formula, symmetry, method, average Hf-site bond length (12 nearest neighbors) [Å]
HfIn, P21/m, DFT-r2SCAN, 3.123
ordered Hf2In0.5Ga0.5, C2/m, DFT-PBEsol, 3.077